First-principles data

| Crystal | Case | Theory | Remark | Result |
|---|---|---|---|---|
| gaseous La(SMe)2 | name: bis(methanethiolato)lanthanum | ωB97M-V//ωB97X-D3(BJ) | not checked against measurements | adiabatic electron affinity (the anion is rearranged) 0.91 eV |
| gaseous Ir(MeCp)(C2H4)2 | name: bis(ethylene)(methylcyclopentadienyl)iridium | ωB97M-V//ωB97X-D3(BJ) | not checked against measurements; the ion is at best metastable | adiabatic electron affinity -0.64 eV; anion vertical detachment energy 0.36 eV |
| gaseous CF3CHFCF3 | name: 1,1,1,2,3,3,3-heptafluoropropane | PBE0-D3(BJ)//ωB97X-D3(BJ) | not checked against measurements | adiabatic electron affinity (the anion is much stretched) 0.18 eV; anion vertical detachment energy (the anion is much stretched) 3.32 eV |
| gaseous CH3C(O)CHC(CH2)OH | - | ωB97M-V//ωB97X-D3(BJ) | not checked against measurements | adiabatic electron affinity 2.06 eV |
| gaseous Rh(thf) | name: (tetrahydrofuran)rhodium | ωB97M-V//ωB97X-D3(BJ) | not checked against measurements; a ground state's spin is unsure | adiabatic electron affinity (the anion is in loosely held pieces) 0.62 eV |
| gaseous C5H4 (SMILES [C]1C=CC=C1) | - | ωB97M-V//ωB97X-D3(BJ) | not checked against measurements | adiabatic electron affinity 1.71 eV |
| gaseous Ir(C2Me2) | name: (2-butyne)iridium | ωB97M-V//ωB97X-D3(BJ) | not checked against measurements; a ground state's spin is unsure | adiabatic electron affinity 0.60 eV |
| gaseous SnMe3(NHtBu) | name: (tert-butylamido)trimethyltin | ωB97M-V//ωB97X-D3(BJ) | not checked against measurements; the ion is at best metastable | adiabatic electron affinity -0.58 eV; anion vertical detachment energy 0.93 eV |